Simulation summary

According to r²SCAN, Be-doped GaAs (F-43m, 8.1×10²⁰ cm⁻³, 3.7% of Ga sites substituted) (neutral dopants in a periodic supercell, undoped r2SCAN lattice parameters, without SOC) (remark: not checked against measurements) has a shift of the valence band edge on doping (aligned at the host's cores) of 0.050 eV, a spectral weight kept by the valence band edge of 99 %, a share of the valence band edge on Be of 0.6 %, a shift of the conduction band edge on doping (aligned at the host's cores) of 0.078 eV, a spectral weight kept by the conduction band edge of 97 % and a share of the conduction band edge on Be of 0.4 %.

According to LAK on r2SCAN geometries, Bi-substituted 4H-SiC (P63mc, 2.08% of Si atoms replaced, dopant density 1.0×10²¹ cm⁻³) (neutral impurity under periodic boundary conditions, cubic-like (k) site surrounded by 4 C, site-symmetry group 3m, cell held at the undoped r2SCAN lattice, without spin-orbit coupling) (remark: not checked against measurements; another form is close in energy, and other methods may prefer it) has a shift of the valence band edge on doping (aligned at the host's cores) of -0.014 eV, a spectral weight kept by the valence band edge of 96 %, a share of the valence band edge on Bi of 1.0 %, a spin splitting of the valence band edge (minority minus majority) of 0.016 eV, a shift of the conduction band edge on doping (aligned at the host's cores) of -0.100 eV and a spectral weight kept by the conduction band edge of 94 %.

According to LAK on r2SCAN geometries, 4H-SiC (space group P6₃mc) with 1.56% of the Si atoms replaced by P (7.6×10²⁰ cm⁻³) (neutral impurity under periodic boundary conditions, cubic-like (k) site surrounded by 4 C, site-symmetry group 3m, cell held at the undoped r2SCAN lattice, without spin-orbit coupling) (remark: not checked against measurements; another form is close in energy, and other methods may prefer it) has a shift of the valence band edge on doping (aligned at the host's cores) of -0.022 eV, a spectral weight kept by the valence band edge of 98 %, a share of the valence band edge on P of 0.3 %, a shift of the conduction band edge on doping (aligned at the host's cores) of -0.059 eV, a spectral weight kept by the conduction band edge of 95 % and a share of the conduction band edge on P of 3.2 %.

At the LAK on r2SCAN geometries level, β-Ga2O3 (C2/m) with Ta on 1.67% of the Ga sites (6.3×10²⁰ cm⁻³) (periodic array of neutral dopants, site beside 6 O, at the undoped r2SCAN lattice, no spin-orbit coupling) (remark: not checked against measurements) shows a shift of the valence band edge on doping (aligned at the host's cores) of -0.032 eV, a spectral weight kept by the valence band edge of 97 %, a share of the valence band edge on Ta of 0.0 %, a spin splitting of the valence band edge (minority minus majority) of 0.000 eV, a shift of the conduction band edge on doping (aligned at the host's cores) of -0.032 eV and a spectral weight kept by the conduction band edge of 52 %.

At the r2SCAN on r2SCAN+rVV10 geometries level, 2H-MoS2 (space group P63/mmc) doped with 2.3×10²¹ cm⁻³ niobium occupying 12.5% of the molybdenum sites (layered bulk crystal, periodic neutral dopants, pristine r2SCAN+rVV10 cell, no SOC) (remark: not checked against measurements) shows a shift of the valence band edge on doping (aligned at the host's cores) of 0.229 eV, a spectral weight kept by the valence band edge of 92 %, a share of the valence band edge on Nb of 9.5 %, a shift of the conduction band edge on doping (aligned at the host's cores) of 0.099 eV, a spectral weight kept by the conduction band edge of 91 % and a share of the conduction band edge on Nb of 1.6 %.

According to HSE06 on r2SCAN geometries, B-doped SiGe (F-43m, 7.3×10²⁰ cm⁻³, 3.12% of Si sites substituted) (atomically ordered alloy, neutral dopants on a regular lattice, r2SCAN cell of the dopant-free crystal, SOC off) (remark: not checked against measurements) has a shift of the valence band edge on doping (aligned at the host's cores) of 0.097 eV, a spectral weight kept by the valence band edge of 99 %, a share of the valence band edge on B of 1.7 %, a shift of the conduction band edge on doping (aligned at the host's cores) of 0.059 eV, a spectral weight kept by the conduction band edge of 100 % and a share of the conduction band edge on B of 0.7 %.

At the r²SCAN level, In-substituted ZnO (P63mc, Zn-site dopant fraction 6.25%, dopant concentration 2.6×10²¹ cm⁻³) (neutral dopants in a periodic supercell, undoped r2SCAN lattice parameters, without SOC) (remark: not checked against measurements) shows a shift of the valence band edge on doping (aligned at the host's cores) of -0.017 eV, a spectral weight kept by the valence band edge of 86 %, a share of the valence band edge on In of 0.1 %, a shift of the conduction band edge on doping (aligned at the host's cores) of -0.318 eV, a spectral weight kept by the conduction band edge of 96 % and a share of the conduction band edge on In of 12 %.

At the r²SCAN level, Mo-substituted ZnO (P63mc, Zn-site dopant fraction 6.25%, dopant concentration 2.6×10²¹ cm⁻³) (neutral dopants in a periodic supercell, undoped r2SCAN lattice parameters, without SOC) (remark: not checked against measurements) shows a shift of the valence band edge on doping (aligned at the host's cores) of -0.034 eV, a spectral weight kept by the valence band edge of 70 %, a share of the valence band edge on Mo of 0.3 %, a spin splitting of the valence band edge (minority minus majority) of 0.011 eV, a shift of the conduction band edge on doping (aligned at the host's cores) of -0.054 eV and a spectral weight kept by the conduction band edge of 96 %.

At the r²SCAN level, crystalline InGaZnO4 (R3m) containing 7.7×10²⁰ cm⁻³ of substitutional F on 1.56% of the O positions (crystal with Ga and Zn in separate layers, periodic array of neutral dopants, site beside 1 Ga and 3 Zn, at the undoped r2SCAN lattice, site symmetry 3m, no spin-orbit coupling) (remark: not checked against measurements; another form is close in energy, and other methods may prefer it) shows a shift of the valence band edge on doping (aligned at the host's cores) of -0.053 eV, a spectral weight kept by the valence band edge of 90 %, a share of the valence band edge on F of 0.2 %, a shift of the conduction band edge on doping (aligned at the host's cores) of -0.048 eV, a spectral weight kept by the conduction band edge of 99 % and a share of the conduction band edge on F of 0.2 %.

At the LAK on r2SCAN+rVV10 geometries level, 2H-stacked MoSe2 (P63/mmc) in which phosphorus substitutes for 2.08% of the selenium atoms (impurity density 6.7×10²⁰ cm⁻³) (layered bulk crystal, periodic neutral dopants, pristine r2SCAN+rVV10 cell, no SOC) (remark: not checked against measurements) shows a shift of the valence band edge on doping (aligned at the host's cores) of 0.126 eV, a spectral weight kept by the valence band edge of 87 %, a share of the valence band edge on P of 5.4 %, a shift of the conduction band edge on doping (aligned at the host's cores) of 0.033 eV, a spectral weight kept by the conduction band edge of 98 % and a share of the conduction band edge on P of 0.2 %.

According to LAK on r2SCAN geometries, 4H-SiC (space group P6₃mc) with 1.56% of the C atoms replaced by Al (7.6×10²⁰ cm⁻³) (neutral dopants periodically arranged on hexagonal sites (4 Si neighbors, symmetry 3m), undoped lattice constants from r2SCAN, SOC omitted) (remark: not checked against measurements; another form is close in energy, and other methods may prefer it) has a shift of the valence band edge on doping (aligned at the host's cores) of -0.119 eV, a spectral weight kept by the valence band edge of 82 %, a share of the valence band edge on Al of 0.6 %, a spin splitting of the valence band edge (minority minus majority) of 0.016 eV, a shift of the conduction band edge on doping (aligned at the host's cores) of -0.024 eV and a spectral weight kept by the conduction band edge of 97 %.

According to HSE06 on r2SCAN geometries, germanium (space group Fd-3m) substitutionally doped with indium to 6.8×10²⁰ atoms/cm³ (1.56 atomic percent) (neutral dopants in a periodic supercell, undoped r2SCAN lattice parameters, without SOC, CBM taken at L) (remark: not checked against measurements) has a shift of the valence band edge on doping (aligned at the host's cores) of 0.146 eV, a spectral weight kept by the valence band edge of 94 %, a share of the valence band edge on In of 3.5 %, a shift of the conduction band edge on doping (aligned at the host's cores) of 0.054 eV, a spectral weight kept by the conduction band edge of 95 % and a share of the conduction band edge on In of 0.5 %.

At the TASK on r2SCAN+rVV10 geometries level, 2H-MoSe2 (space group P63/mmc) doped with 2.0×10²¹ cm⁻³ vanadium occupying 12.5% of the molybdenum sites (layered bulk crystal, periodic neutral dopants, pristine r2SCAN+rVV10 cell, no SOC) (remark: not checked against measurements) shows a shift of the valence band edge on doping (aligned at the host's cores) of 0.227 eV, a spectral weight kept by the valence band edge of 79 %, a share of the valence band edge on V of 20 %, a spin splitting of the valence band edge (minority minus majority) of 0.270 eV, a shift of the conduction band edge on doping (aligned at the host's cores) of 0.075 eV and a spectral weight kept by the conduction band edge of 94 %.

According to LAK on r2SCAN geometries, N-doped Ge (Fd-3m, 3.12 at.% substitutional N, 1.4×10²¹ cm⁻³) (neutral dopants in a periodic supercell, undoped r2SCAN lattice parameters, without SOC, CBM taken at L) (remark: not checked against measurements) has a shift of the valence band edge on doping (aligned at the host's cores) of -0.134 eV, a spectral weight kept by the valence band edge of 86 % and a share of the valence band edge on N of 3.2 %.

At the LAK on r2SCAN+rVV10 geometries level, 2H-stacked MoSe2 (P63/mmc) in which arsenic substitutes for 2.08% of the selenium atoms (impurity density 6.7×10²⁰ cm⁻³) (layered bulk crystal, periodic neutral dopants, pristine r2SCAN+rVV10 cell, no SOC) (remark: not checked against measurements) shows a shift of the valence band edge on doping (aligned at the host's cores) of 0.087 eV, a spectral weight kept by the valence band edge of 94 %, a share of the valence band edge on As of 3.0 %, a shift of the conduction band edge on doping (aligned at the host's cores) of 0.028 eV, a spectral weight kept by the conduction band edge of 98 % and a share of the conduction band edge on As of 0.1 %.

At the r²SCAN level, Zn-doped GaAs (F-43m, 6.9×10²⁰ cm⁻³, 3.12% of Ga sites substituted) (neutral dopants in a periodic supercell, undoped r2SCAN lattice parameters, without SOC) (remark: not checked against measurements) shows a shift of the valence band edge on doping (aligned at the host's cores) of 0.076 eV, a spectral weight kept by the valence band edge of 98 %, a share of the valence band edge on Zn of 1.8 %, a shift of the conduction band edge on doping (aligned at the host's cores) of 0.062 eV, a spectral weight kept by the conduction band edge of 97 % and a share of the conduction band edge on Zn of 0.5 %.